{"formula": "Sn2S3Se", "sg": "Cm", "case": "at 6 GPa", "xc": "r2SCAN+D3(BJ)", "maximum first-shell bond length around selenium [Å]": 2.653, "volume strain ε_V [%]": -12.03}
{"formula": "RbMg₂AsSe", "sg": "I4̄m2", "case": "lattice fixed to that of RbCd₂AsSe", "xc": "r2SCAN0", "calculated E_g (direct) [eV]": 2.308}
{"formula": "InGaAl₂P₄", "sg": "Cm", "case": "(001)-plane biaxial strain: -4.5%", "xc": "PET-OMat-S (machine-learned potential)", "strain energy E_s [meV atom⁻¹]": 39.38, "average in-plane stress (tensile positive) [GPa]": -6.576}
{"formula": "NbZrCrN₃", "sg": "P3m1", "xc": "GGA-PBE", "calculated density [g/cm³]": 7.293, "mean nearest-neighbour (NN) spacing [Å]": 2.163, "length of lattice vector a [Å]": 3.134, "unit cell dimension c [Å]": 14.89, "average distance from the Nb site to its 6 nearest neighbors [Å]": 2.219}
{"formula": "rutile TiO₂", "sg": "P4₂/mnm", "case": "+2.4% (001) biaxial strain, out-of-plane dimension fixed", "xc": "GW (G0W0 from PBEsol)", "calculated electronic band gap [eV]": 3.23, "lab value": "unstrained TiO2 (rutile, P42/mnm): band gap = 3.05 eV (approximate)"}
{"formula": "ZrReS₃Te", "sg": "P3m1", "case": "(0001)-plane biaxial strain: +2.4%", "xc": "PBE+D3(BJ)", "density of states N(E) averaged over approximately E_F ± 0.2 eV [states/eV per atom]": 0.718, "strain energy E_s [meV atom⁻¹]": 9.049, "average in-plane stress (tensile positive) [GPa]": 3.402}
{"formula": "Ga2SbBi", "sg": "P4mm", "xc": "vdW-DF2", "remark": "doubtful", "density of states N(E) averaged over approximately E_F ± 0.2 eV [states/eV per atom]": 0.282}
{"formula": "MgSn₂O₃", "case": "atomically thin sheet", "xc": "GGA-PBE", "formation enthalpy [eV atom⁻¹]": -1.56}
{"formula": "Tl2InI3", "sg": "Cmmm", "xc": "PET-MAD-S 1.6 (machine-learned potential)", "VRH shear modulus G [GPa]": 8.53, "E_VRH [GPa]": 22.10}
{"formula": "TiNb₂TaC₄", "sg": "P2/m", "case": "(100)-plane biaxial strain: +2.4%", "xc": "GGA-PBE", "length of lattice vector a [Å]": 5.380, "cell length b [Å]": 3.218, "unit cell dimension c [Å]": 5.582, "calculated density [g/cm³]": 8.471, "mean nearest-neighbour (NN) spacing [Å]": 2.238, "distance from titanium to the closest atom in its first coordination shell [Å]": 2.229}
{"formula": "rock salt CsH", "xc": "GGA-PBEsol", "remark": "without LO-TO splitting", "highest phonon wavenumber at q = 0 (without LO–TO splitting) [cm-1]": 402}
{"formula": "Pb₂AlTaO₆", "sg": "P4/mmm", "case": "+1% (001) biaxial strain, out-of-plane dimension fixed", "xc": "GGA-PBEsol", "orientationally averaged effective hole mass (harmonic average) [m_0]": 0.485}
{"formula": "GeSiCSn", "sg": "Pmn21", "xc": "LDA", "density of states N(E) averaged over approximately E_F ± 0.2 eV [states/eV per atom]": 0.286}
{"formula": "MgAgAuSn", "sg": "F4̄3m", "xc": "PET-OMAD-S (machine-learned potential)", "cell volume per atom [Å³/atom]": 18.9}
{"formula": "PbZrO₃", "sg": "P4mm", "xc": "HSE06@PBE", "calculated electronic band gap [eV]": 3.21}
{"formula": "Mg3HgSeSTe2", "sg": "P3m1", "xc": "MACE-MPA-0 (machine-learned potential)", "formation enthalpy [eV atom⁻¹]": -0.87}